Crystal, Space group, System, Method, Remark, Result
Ti4Nb2Mo, P-1, -, PBEsol, -, lowest optical-branch frequency at the BZ center (negative for an imaginary mode) 92.82 1/cm
Cd4STe3, Pmm2, -, PBEsol, -, computed widest band gap in the vicinity of the Fermi level 0.439 eV; computed energy of the lowest unoccupied state relative to the highest occupied state 0.439 eV
VPO4F, P-1, "neutral P vacancy, 28-atom cell", r2SCAN+rVV10, -, total spin magnetic moment of the cell 1 Bohr magnetons; maximum local spin moment 0.423 Bohr magnetons
Ca2Rh3AlSi4, P-4m2, "neutral silicon-site vacancy (site 2 of 3), 30-atom supercell, referenced to the pure elements", PBEsol, -, defect formation energy 1.88 eV
SnSiTe3, P-1, "antimony substituting for tin, 1 of 6 replaced", vdW-DF-cx, doubtful: it includes the strain energy of another functional's geometry, substitution energy 0.65 eV
MnCrPt6, P4/mmm, -, PBEsol+DMFT, -, maximum dynamically screened moment of a d shell in the paramagnetic state 3.849 Bohr magnetons; largest instantaneous d-electron local moment 3.964 Bohr magnetons
Zr4S7Se, -, "chlorine substituting for sulfur (site 3 of 3) in a sheet, 1 of 21 replaced", PBEsol, -, computed widest band gap in the vicinity of the Fermi level 0.914 eV; computed energy of the lowest unoccupied state relative to the highest occupied state 0.000 eV
CaC6, R-3m, "(10-10)-oriented surface, slab thickness = 5.0 Å", r2SCAN, doubtful, N(E) within ~0.2 eV of E_F 0.263 states/eV per atom